Calculated properties

r²SCAN with HSE06 band edges predicts that nitrogen incorporated on the selenium sublattice in rhombohedral Zn3GaAlSe6 (space group R3) (site multiplicity 9, Wyckoff letter b, coordinates 0.0, 0.34, 0.13) (remark: further charges may be stable) has an ε(0/-1) − Ev of 0.50 eV and an Ec − ε(0/-1) of 2.08 eV. r²SCAN+U gives the (112) surface of LiCaUF8 (space group I-4) (ending in F over F and F) a mean surface excess energy per unit area of 0.32 J/m2, an offset of occupied surface levels above the VB edge of 0.57 eV and a half the trace of the mean surface stress tensor (tensile positive) of 0.4 N/m. DFT-r2SCAN predicts that a (001)-oriented triclinic Mn3Al2Si3 surface (space group P-1) (terminated by half a plane of Si over Mn and Al) has a work function φ of 4.16 eV. r²SCAN+U gives a (101)-oriented orthorhombic MgFeCrO4 surface (space group Imma) (terminated by half a plane of Fe over Mg, from the bulk band edges) an ionisation energy of 3.94 eV.